Calculations on InGa2 (space group I4/mmm) (+2% uniaxial strain along [100]) with HSEsol yield a calculated band gap of 0.00 eV.